Simulation summary

rev-vdW-DF2 gives an ordered monolayer of the alcohol C12H26O (R-OH → RO* + H*, R = dodecyl, H* on a surface anion) on bare tetragonal SrTiO3(001), SrO-ended (4.95 molecules per nm², 3 per cell) (remark: not checked against measurements) a monolayer formation energy per molecule from the uncoated substrate and the vapor (negative values favorable) of -2.15 eV and a reaction energy per unit area relative to the uncoated surface and gas-phase molecules (negative = favorable) of -10.7 eV/nm².
HSE06 on r2SCAN geometries gives an O atom (bonded to 1 In and 3 Zn; 3.00 Å from the defect) at interstitial H (charge -1; as H on metal; nearest metals Zn at 1.6 Å, Zn at 1.7 Å, Zn at 2.8 Å, Zn at 3.1 Å and Zn at 3.2 Å) in amorphous In-Zn mixed oxide with a molar In-to-Zn ratio of 1:3 (remark: such values missed their lab check; a learned potential made the glass; usually not the lowest form at this charge; includes a lasting rearrangement of the glass) a C_Q(¹⁷O) of 1.29 MHz.
r2SCAN+rVV10 predicts that the band of the O-H stretch of hydrogen-bonded OH bonded to Hf and Si (one mode per cell) at the reacting site before the step O-HfCl3* + O → O-HfOCl2* + Cl (earlier: HfCl4 binds at O-H and loses Cl as HCl) on α-cristobalite SiO₂(101) surface with 4.9 single silanol groups per nm² (1.6 nm² cell) (remark: not checked against measurements) has an integrated IR absorption intensity per cell, polarised along the surface normal of 0.2 km/mol.
r2SCAN on HSE06 geometries predicts that Si on Hf's site next to Zr on Hf's site in HfO2 (space group Pca21) (charge +1, spin 1/2, about C1 symmetry, nucleus: O with 1 Si at 1.87 Å and 2 Hf at 2.10 to 2.23 Å, 2.22 Å from the atom with the most spin) (remark: the electron may be partly the host's own) has a CQ(¹⁷O) of -3.36 MHz and a ∫(ρ↑ − ρ↓) dV over the atom's Voronoi cell of 0.276 electrons.
r2SCAN predicts that an Al-for-Si substitution complexed with a Si antisite on the C site in 4H-silicon carbide (in its lowest form at each charge) (remark: the pair may not be bound; not checked against measurements) has a lowest principal value of the defect elastic dipole, q = -1, Fermi energy at the valence-band maximum (expansion positive) of 26.5 eV, a middle of the three eigenvalues of the elastic dipole P, charge state q = -1, Fermi level pinned at the VBM, P > 0 for expansion of 26.6 eV and a most positive principal value of the elastic dipole tensor for charge state -1, Fermi level pinned at the VBM (positive for an expansive defect) of 26.6 eV.
harmonic transition-state theory on RPBE//rev-vdW-DF2 gives the reaction CH3CH2OH* → CH2CH2OH* + H* on Mo(110) precovered with 1.7 C6H6 per nm² (1.75 nm² cell) a log10(k_rev/s⁻¹) at 300 °C, per site at unit coverages of 4.1.
r2SCAN on r2SCAN+rVV10 geometries predicts that an Al atom (in C4H10Al; bonded to 2 C, and to Cl of the surface) of reacted AlEt3 (split into C4H10AlCl (with Cl from the slab, with no bond to the surface) and C2H5 (on Si)) on (100)-oriented Si₀.₅Ge₀.₅ in the 2×1 dimer reconstruction with one chemisorbed Cl at every dimer atom (coverage 0.82 per nm²) (remark: one random arrangement of the alloy; other products may be lower) has a ground-state partial charge on Al from Bader analysis of 2.26 e, a Q_Bader of Al (final state, incl. core-hole charge) of 2.26 e and a Bader electrons gained by the adsorbate upon core-hole creation (overestimates the charge transfer) of 0.39.
r2SCAN on HSE06 geometries predicts that a Ge-for-Al substitution complexed with a N-for-O substitution in α-aluminum oxide (space group R-3c) (charge -1, spin 1/2, about C1 symmetry, nucleus: Al with 6 O at 1.82 to 1.99 Å, 3.59 Å from the atom with the most spin) (remark: this charge is never the stable one; the isotropic part lacks core polarization) has an isotropic component of the aluminum-27 hyperfine interaction of 8.93 MHz and an axial part b of the aluminum-27 hyperfine interaction (A∥ = A_iso + 2b) of 0.66 MHz.
HSE06 predicts that Fe on Ge's site in diamond-cubic Ge (space group Fd-3m) (at the measured lattice, charge -2, spin 2, about D2d symmetry, nucleus: Ge with 4 Ge at 2.44 to 2.45 Å, 7.99 Å from the atom with the most spin, mean of 4 alike) (remark: the isotropic part lacks core polarization) has an isotropic ⁷³Ge hyperfine constant of -0.74 MHz and a ⁷³Ge dipolar hyperfine constant T (A∥ = a_iso + 2T) of -0.03 MHz.
LAK on r2SCAN geometries predicts that C-substituted AlP (F-43m, 3.12% C occupancy on the Al site, 7.6×10²⁰ cm⁻³) (periodic array of neutral dopants, at the undoped r2SCAN lattice, no spin-orbit coupling) (remark: not checked against measurements) has a theoretical mean energy of the in-gap dopant band (minority spin, VBM = 0) of 2.13 eV, a theoretical low-energy edge of the spin-minority impurity band (IB) in the forbidden gap, measured from the VB top of 1.86 eV, a theoretical energy from the top of the valence band to the top of the minority-spin impurity band within the bandgap of 2.21 eV, an electron filling of the in-gap impurity band (minority spin) of 2 %, a proportion of the impurity-induced minority-spin gap states residing on carbon of 22 % and a contribution of the atoms neighboring C to the minority-spin in-gap impurity band of 39 %.
PBE0-D3(BJ)//ωB97X-D3(BJ) gives the gas-phase ion-pair formation e⁻ + Pt(C2Me2)(CO)2 → Pt(CO)2⁻ + MeC≡CMe⁺ + e⁻ (C2Me2: 2-butyne) (remark: not checked against measurements) a 0 K thermochemical threshold energy of 9.45 eV.
G0W0@ωB97X-D3(BJ)//ωB97X-D3(BJ) predicts that gaseous Ge(O)H (name: hydridooxogermanium) (remark: not checked against measurements) has an ionization energy of occupied level 1, counted from the highest, degenerate levels grouped of 9.9 eV, an ionization energy of occupied level 2, counted from the highest, degenerate levels grouped of 10.8 eV, an ionization energy of occupied level 3, counted from the highest, degenerate levels grouped of 11.3 eV, an ionization energy of occupied level 4, counted from the highest, degenerate levels grouped of 11.8 eV, an ionization energy of occupied level 5, counted from the highest, degenerate levels grouped of 12.3 eV and an ionization energy of occupied level 6, counted from the highest, degenerate levels grouped of 13.4 eV.
r2SCAN + T-matrix and Boltzmann transport gives Sn on Sb's site in zinc-blende GaSb (space group F-43m) (charge -1, no free-carrier scattering, 1e20 defects/cm³) (remark: this method missed its lab check on dopants that give free carriers; the defect's scattering is probably a little low) a mean phonon-defect scattering rate τ⁻¹ at a frequency of 0.5 THz of 0.0057 ns⁻¹, a mean phonon-defect scattering rate τ⁻¹ at a frequency of 1 THz of 0.16 ns⁻¹, a mean phonon-defect scattering rate τ⁻¹ at a frequency of 1.5 THz of 6.5 ns⁻¹, a mean phonon-defect scattering rate τ⁻¹ at a frequency of 2 THz of 10 ns⁻¹ and a mean phonon-defect scattering rate τ⁻¹ at a frequency of 3 THz of 0.23 ns⁻¹.
HSE06 gives a vacant Ca site in calcium fluoride (space group Fm-3m) (net spin 1 μB at charge +1 and 0 μB at charge 0) (remark: from an extrapolated curve; such values missed their lab check) a reorganization energy in charge state +1, from the optimized geometry of charge state 0 of 1.73 eV.
r2SCAN+rVV10 predicts that Ti-substituted Pbca ZrO₂ (antipolar orthorhombic), Ti/(all cations) = 12.5% (clamped to the polar phase's (001) plane at 0% biaxial strain, in its own lowest orientation, one quasi-random Zr28Ti4O64 cell) has a volume per cation site of 32.88 Å3 and an average biaxial film stress σf (compressive negative) of 0.2 GPa.
HSE06 predicts that a Ca-for-Al substitution complexed with a Sc-for-Al substitution in wurtzite aluminum nitride (charge +1, spin 1, about Cs symmetry, nucleus: Al with 4 N at 1.85 to 1.91 Å, 1.91 Å from the atom with the most spin, mean of 2 alike) has an e²qQ/h of ²⁷Al of 6.52 MHz, a η_EFG of 0.68, a ∫(ρ↑ − ρ↓) dV over the atom's Voronoi cell of -0.005 electrons, a s-orbital spin population in the atom's PAW sphere of -0.003 electrons, a p contribution to the site's PAW-sphere spin magnetisation of -0.006 electrons and a d-projected spin magnetization within the atom's PAW sphere of 0.003 electrons.
r2SCAN predicts that interstitial Si in Al8SbAs7 (space group F-43m) (an ordered alloy) (remark: the spin is unsure; a lower state may be missing) has a number of unpaired electrons (q = +2) of 0.0, a number of unpaired electrons (q = +1) of 1, a number of unpaired electrons (q = 0) of 0.0 and a m_loc(Si), q = +1, PAW-sphere projection of 0.14 Bohr magnetons.
TASK gives a near-interface O interstitial at HfO₂ on GaN(0001) (0.3 Å into the GaN from interface 1, the Ga face, (0001), of GaN against HfO2, bonded to 1 Ga + 1 N at charge 0, bonded to 1 Ga + 2 Hf at charge -2) (remark: one site in one model; the defect moves or rebonds away from this site; its depth differs with its charge; the same calculation in HSE06 missed its lab check) an effective correlation energy U for defect charge q = -1 of -1.12 eV.
HSE06 on r2SCAN geometries predicts that an O atom (bonded to 3 Ga; 2.90 Å from the defect) at interstitial H (charge -1; as H on metal; nearest metals Ga at 1.6 Å, Ga at 2.0 Å, Ga at 3.1 Å, Ga at 3.6 Å and Ga at 3.6 Å) in Ga₂O₃ in the amorphous phase (remark: such values missed their lab check; a learned potential made the glass; usually not the lowest form at this charge) has a C_Q(¹⁷O) of 6.18 MHz.
r2SCAN gives oxygen vacancy with incorporated sulfur near the interface between amorphous HfO₂ and the amorphous In₃GaZn₂O₈ beneath it (0.1 Å into the amorphous HfO2 from interface 1) (remark: one site in one model; a lower state of another sort isn't counted; a lower structure may be missing; the defect moves or rebonds away from this site; includes a wider rearrangement of the stack; its depth differs with its charge; not checked against measurements) a passivation ΔE (exothermic negative) for atom exchange with orthorhombic S₈, Fermi level at mid-gap in amorphous In₃GaZn₂O₈ of 1.16 eV and an energy of the passivation reaction with H₂S that releases H₂ (negative = exothermic), EF at midgap of amorphous In₃GaZn₂O₈ of 1.44 eV.
BEEF-vdW on rev-vdW-DF2 geometries predicts that an ordered monolayer of the amine C6H7N (R-NH2 → RNH2*, R = phenyl) on bare Pd(111) (5.09 molecules per nm², 2 per cell) (remark: not checked against measurements; r2SCAN+rVV10's magnetism here may be an artefact) has a work function of the bare surface of 5.48 eV.
HSE06 (partly with r2SCAN force constants) + T-matrix and Boltzmann transport gives a K-for-Si substitution in beta-silicon nitride (space group P6₃/m) (charge -3, K relaxed off the site, like an interstitial beside a vacancy, no free-carrier scattering, 1e20 defects/cm³, averaged over directions) (remark: the same calculation in r2SCAN missed its lab check on dopants that give free carriers; the defect's scattering is probably a little low; this method makes the pure crystal's conductivity far too high; rough, as a distortion around the defect is nearly unstable) a κph at room temperature for a 20 nm phonon-boundary scattering length of 15.3 W/m-K, a κph at room temperature for a 100 nm phonon-boundary scattering length of 27.8 W/m-K and a κph at room temperature for a 1000 nm phonon-boundary scattering length of 47.8 W/m-K.
HSE06 on r2SCAN geometries gives an O atom (bonded to 4 Zn; 3.74 Å from the defect) at an O vacancy (charge +2; the missing O was bonded to 1 Ga and 2 Zn; nearest metals Ga at 2.4 Å, Zn at 2.7 Å, Zn at 2.7 Å, Zn at 2.7 Å and Zn at 2.8 Å) in amorphous Ga-Zn mixed oxide with a molar Ga-to-Zn ratio of 1:5 (remark: such values missed their lab check; a learned potential made the glass) a C_Q(¹⁷O) of 1.41 MHz.
rev-vdW-DF2 gives the decomposition of adsorbed HfBr₃ to adsorbed HfBr₂ and adsorbed Br on silicon-terminated HfSi(210) (indexed with b < c < a) (remark: this method puts whole depositions too far uphill) an energy change of the surface reaction, each species adsorbed on its own of 0.52 eV.